Simulation summary

## YLF (lithium yttrium fluoride)
G0W0 from r2SCAN (with r2SCAN's spin-orbit coupling added) results
calculated excess of the least direct gap over the band gap by G0W0 with spin-orbit coupling: 0.00 eV

## AcAlO3 (space group Pm-3m)
G0W0 from r2SCAN (with r2SCAN's spin-orbit coupling added) results
calculated excess of the least direct gap over the band gap by G0W0 with spin-orbit coupling: 0.00 eV

## Sb8Se3S9 (space group P-1)
G0W0 from r2SCAN (with r2SCAN's spin-orbit coupling added) results
calculated excess of the least direct gap over the band gap by G0W0 with spin-orbit coupling: 0.10 eV